| compound | space group | method | remark | formation enthalpy [eV atom⁻¹] |
|---|---|---|---|---|
| V4Pd3Pt | Fmm2 | AM05 | doubtful: it includes the strain energy of another functional's geometry | -0.29 |
| Ti5W3C2N2 | C2 | AM05 | doubtful: it includes the strain energy of another functional's geometry | -0.80 |
| CrLi2NaF6 | R-3 | MS1 | doubtful: it includes the strain energy of another functional's geometry | -2.92 |
| Zr2Si3C5 | I-4m2 | DFT (r2SCAN) | - | -0.20 |
| TiSc2N3 | Cmmm | DFT (r2SCAN) | - | -2.09 |
| Ag3LaAs2 | P-3m1 | r2SCAN+D3(BJ) | - | -0.58 |
| ZrSi2-type HfGe2 | - | vdW-DF3-opt2 | - | -0.52 |
| Nb3TaP8 | P1 | DFT (LDA) | doubtful: it includes the strain energy of another functional's geometry | -0.78 |
| Hg3CdSTe3 | Amm2 | MACE-MPA-0 (machine-learned potential) | - | -0.25 |
| SnCa4GeTe6 | C2/m | DFT (r2SCAN) | - | -1.29 |
| Ti2Ca2O5 | P4/mmm | DFT (r2SCAN) | - | -3.15 |
| Ag5Au3 | P2/m | hybrid DFT (HSE06) | - | -0.04 |
| AuCoTi4 | P4/mmm | LAK | doubtful: it includes the strain energy of another functional's geometry | -0.26 |
| GaNiCo2 | P4/mmm | MS-B86bl | - | -0.20 |
| AlPtV6 | Pm-3 | MACE-MPA-0 (machine-learned potential) | - | -0.30 |
| Hg3MgSTe3 | Pmm2 | SOGGA | doubtful: it includes the strain energy of another functional's geometry | -0.32 |